* Sc₅MgAu₄ (space group P4/mmm, No. 123): DFT (r2SCAN) Drude plasma frequency 4.66 eV, square root of the mean-square Fermi velocity 5.02 ×10⁵ m/s, figure of merit ρ_0λ 11.9 ×10⁻¹⁶ Ω m², lowest plasma frequency ω_p 3.78 eV, maximum plasma energy ħω_p 5.04 eV, resistivity scaling figure of merit ρλ for the best axis 10.3 ×10⁻¹⁶ Ω m²
* Sr₂IrZn₇ (space group P-4m2, No. 115): DFT (r2SCAN) Drude plasma frequency 4.83 eV, square root of the mean-square Fermi velocity 5.81 ×10⁵ m/s, figure of merit ρ_0λ 13.6 ×10⁻¹⁶ Ω m², lowest plasma frequency ω_p 2.67 eV, maximum plasma energy ħω_p 5.61 eV, resistivity scaling figure of merit ρλ for the best axis 10.5 ×10⁻¹⁶ Ω m²
* BaNiPtGe₂ (space group I-4m2, No. 119): DFT (r2SCAN) Drude plasma frequency 4.47 eV, square root of the mean-square Fermi velocity 5.36 ×10⁵ m/s, figure of merit ρ_0λ 13.9 ×10⁻¹⁶ Ω m², lowest plasma frequency ω_p 3.30 eV, maximum plasma energy ħω_p 4.96 eV, resistivity scaling figure of merit ρλ for the best axis 10.8 ×10⁻¹⁶ Ω m²
* La₃PtCu₂In₃ (space group P-62m, No. 189): DFT (r2SCAN) Drude plasma frequency 2.84 eV, square root of the mean-square Fermi velocity 3.44 ×10⁵ m/s, figure of merit ρ_0λ 22.1 ×10⁻¹⁶ Ω m², lowest plasma frequency ω_p 2.53 eV, maximum plasma energy ħω_p 3.38 eV, resistivity scaling figure of merit ρλ for the best axis 14.7 ×10⁻¹⁶ Ω m²
* lithium ytterbium sulfide (space group R-3m, No. 166): DFT (r2SCAN) Drude plasma frequency 0.97 eV, square root of the mean-square Fermi velocity 1.22 ×10⁵ m/s, figure of merit ρ_0λ 91.0 ×10⁻¹⁶ Ω m², lowest plasma frequency ω_p 0.46 eV, maximum plasma energy ħω_p 1.14 eV, resistivity scaling figure of merit ρλ for the best axis 69.1 ×10⁻¹⁶ Ω m²
* TiCoRhZn (space group F-43m): DFT (r2SCAN) Drude plasma frequency 2.62 eV, square root of the mean-square Fermi velocity 3.88 ×10⁵ m/s, figure of merit ρ_0λ 30.2 ×10⁻¹⁶ Ω m²
* CaLaGa₂ (space group Fm-3m, No. 225): DFT (r2SCAN) Drude plasma frequency 4.96 eV, square root of the mean-square Fermi velocity 6.33 ×10⁵ m/s, figure of merit ρ_0λ 13.5 ×10⁻¹⁶ Ω m²
* ZrNiIn₅ (space group P4/mmm, No. 123): DFT (r2SCAN) Drude plasma frequency 4.71 eV, square root of the mean-square Fermi velocity 6.46 ×10⁵ m/s, figure of merit ρ_0λ 15.6 ×10⁻¹⁶ Ω m², lowest plasma frequency ω_p 3.70 eV, maximum plasma energy ħω_p 5.15 eV, resistivity scaling figure of merit ρλ for the best axis 13.8 ×10⁻¹⁶ Ω m²
* Ti₂PtCu₂AuZn₂ (space group P-4m2, No. 115): DFT (r2SCAN) Drude plasma frequency 3.61 eV, square root of the mean-square Fermi velocity 3.39 ×10⁵ m/s, figure of merit ρ_0λ 13.4 ×10⁻¹⁶ Ω m², lowest plasma frequency ω_p 3.59 eV, maximum plasma energy ħω_p 3.62 eV, resistivity scaling figure of merit ρλ for the best axis 13.1 ×10⁻¹⁶ Ω m²
* LaTa₂N₄ (space group Cmcm, No. 63): DFT (r2SCAN) Drude plasma frequency 2.88 eV, square root of the mean-square Fermi velocity 4.55 ×10⁵ m/s, figure of merit ρ_0λ 30.0 ×10⁻¹⁶ Ω m², lowest plasma frequency ω_p 1.35 eV, maximum plasma energy ħω_p 4.37 eV, resistivity scaling figure of merit ρλ for the best axis 14.8 ×10⁻¹⁶ Ω m²
* Ca₂Ni₃RuGe₄ (space group P-4m2, No. 115): DFT (r2SCAN) Drude plasma frequency 4.15 eV, square root of the mean-square Fermi velocity 5.18 ×10⁵ m/s, figure of merit ρ_0λ 15.8 ×10⁻¹⁶ Ω m², lowest plasma frequency ω_p 3.28 eV, maximum plasma energy ħω_p 4.52 eV, resistivity scaling figure of merit ρλ for the best axis 13.0 ×10⁻¹⁶ Ω m²
* Sr₂Ag₆Ga₃ (space group R-3c, No. 167): DFT (r2SCAN) Drude plasma frequency 2.91 eV, square root of the mean-square Fermi velocity 5.03 ×10⁵ m/s, figure of merit ρ_0λ 31.6 ×10⁻¹⁶ Ω m², lowest plasma frequency ω_p 2.64 eV, maximum plasma energy ħω_p 3.03 eV, resistivity scaling figure of merit ρλ for the best axis 30.2 ×10⁻¹⁶ Ω m²
* La₆AsP₂Se₃ (space group C2/m, No. 12): r2SCAN+rVV10 Drude plasma frequency 3.71 eV, square root of the mean-square Fermi velocity 6.14 ×10⁵ m/s, figure of merit ρ_0λ 22.8 ×10⁻¹⁶ Ω m², lowest plasma frequency ω_p 3.50 eV, maximum plasma energy ħω_p 3.84 eV, resistivity scaling figure of merit ρλ for the best axis 21.9 ×10⁻¹⁶ Ω m²
* Y₃Mg₃CuAgAl (space group P-6, No. 174): DFT (r2SCAN) Drude plasma frequency 3.43 eV, square root of the mean-square Fermi velocity 3.83 ×10⁵ m/s, figure of merit ρ_0λ 17.1 ×10⁻¹⁶ Ω m², lowest plasma frequency ω_p 2.46 eV, maximum plasma energy ħω_p 4.80 eV, resistivity scaling figure of merit ρλ for the best axis 9.17 ×10⁻¹⁶ Ω m²
* V₄FeRu (space group P4/mmm, No. 123): DFT (r2SCAN) Drude plasma frequency 4.17 eV, square root of the mean-square Fermi velocity 3.40 ×10⁵ m/s, figure of merit ρ_0λ 11.0 ×10⁻¹⁶ Ω m², lowest plasma frequency ω_p 3.55 eV, maximum plasma energy ħω_p 4.44 eV, resistivity scaling figure of merit ρλ for the best axis 9.65 ×10⁻¹⁶ Ω m²
* Li₂Nd₂Ge₃ (space group Cmcm, No. 63): DFT (r2SCAN) Drude plasma frequency 1.97 eV, square root of the mean-square Fermi velocity 4.29 ×10⁵ m/s, figure of merit ρ_0λ 59.4 ×10⁻¹⁶ Ω m², lowest plasma frequency ω_p 1.38 eV, maximum plasma energy ħω_p 2.26 eV, resistivity scaling figure of merit ρλ for the best axis 44.6 ×10⁻¹⁶ Ω m²